First-principles data

crystal & space group & system & theory & remark & nearest-neighbour Ni–F distance, charge state 0 [Å] & off-center displacement of Ni (charge state 0) [Å] & nearest-neighbour Ni–F distance, charge state -1 [Å] & off-center displacement of Ni (charge state -1) [Å] & nearest-neighbour Ni–F distance, charge state -2 [Å] & off-center displacement of Ni (charge state -2) [Å] \\
\hline
orthorhombic YF3 & Pnma & Ni on Y's site & DFT (r2SCAN) & this charge state isn't settled & 1.83 & 0.58 & 1.95 & 0.51 & 2.01 & 0.91 \\